Simulation summary

According to r²SCAN, VCoGe in Pnma (+1% isotropic strain within the (100) plane) has a theoretical band gap of 0.00 eV.
According to HSE06, chalcopyrite CuGaS2 in I-42d (-1.2% biaxial strain in the (110) plane) has a theoretical band gap of 2.27 eV. Experiment gives unstrained CuGaS2 (chalcopyrite, I-42d) a band gap of 2.4 eV (300 K).
At the HSE06 level, MnFeCo2Ni6 in P21/m shows a theoretical band gap of 0.00 eV.
According to r²SCAN, B2 ErZn in Pm-3m has a theoretical band gap of 0.00 eV.
According to r²SCAN, Sn2SiGe5C2 in Cm (+1% biaxial strain in the (001) plane) has a theoretical band gap of 0.00 eV.
At the MS1 level, Ca3InNSb2 in Immm shows a theoretical band gap of 0.00 eV.
According to HSE06, Pb3In2Zn2P4 in P-3m1 (on the lattice of Pb3Ag2Zn2P4) has a theoretical band gap of 0.00 eV.
At the HSE06 level, SrCu2O3 in Cmmm (uniaxial [001] strain of +1.5%) shows a theoretical band gap of 0.00 eV.